crystal  symmetry  system  theory  remark  result
Pd6Se7Cl  No. 6  small pair separation  PBEsol  -  average DOS within approximately ±0.4 eV of the Fermi level 0.567 states/eV per atom; energy of the pair relative to the two isolated defects 0.041 eV
Ba3Bi2S8  No. 164  -  r2SCAN  -  theoretical bandgap 0.4 eV
Ir6CoGa5  No. 71  -  LDA  doubtful: it includes the strain energy of another functional's geometry  E_f -0.3 eV atom⁻¹
In3GaAl2N6  C2  (100) surface, 5.0 Å film  MS0  -  theoretical direct band gap 1.007 eV
PtSeTe  No. 12  In-on-Pt substitution (next to 6 Se), dopant: In, 25%  r2SCAN+D3(BJ)  -  average DOS within approximately ±0.4 eV of the Fermi level 0.285 states/eV per atom
Ti7Nb3Ga3Sb3  No. 189  -  r2SCAN  -  lattice parameter a 7.843 angstrom; c 5.284 angstrom
Nb2Mo16C9  C2  middle pair  PET-OMat-S (machine-learned potential)  -  energy of the pair relative to the two isolated defects -0.019 eV
CaVGe3  No. 194  (10-10)-oriented surface, 15.9 Å thick  HISS  doubtful: it includes the strain energy of another functional's geometry  γ_surf 0.9 J/m²
Ag6ZnGa5  No. 12  -  r2SCAN  -  minimum interatomic distance 2.787 angstrom
K5AuO2Te  P4/mmm  neutral K vacancy (10-fold site), 36-atom cell, from the pure elements  MACE-MPA-0+D3(BJ) (machine-learned potential)  -  ΔEf 1.9 eV
L12 Pt3In  -  (111)-oriented surface, 11.5 Å thick  PBEsol+SOC  doubtful: it includes the strain energy of another functional's geometry  γ_surf 1.6 J/m²
SrPtGa3  Cmcm  (100) surface, 9.4 Å film  HSE06  -  theoretical bandgap 0.0 eV
Y8Pt3PSe4  No. 166  neutral vacant Y site (next to 1 P, 2 Pt and 3 Se), 32-atom cell, μi = μi(pure element)  r2SCAN+SOC  doubtful: it includes the strain energy of another functional's geometry  ΔEf 3.1 eV
IrPd  No. 70  -  PBEsol  -  B0 298 GPa
Ru2Ir  P-3m1  (10-10) surface, 7.0 Å film  r2SCAN  -  mean nearest-neighbour distance 2.606 angstrom; z_max − z_min of the slab's atomic positions 5.250 angstrom; minimum interatomic distance 2.589 angstrom
Cd4SnSe5  No. 12  Bi-on-Cd substitution (site 1 of 2), substitution level 1/12  r2SCAN  -  lattice parameter a 7.092 angstrom; lattice parameter b 4.093 angstrom; c 16.87 angstrom; average distance from the dopant site to its 6 nearest neighbors 2.928 angstrom; volumetric strain based on volume per atom 1.983 %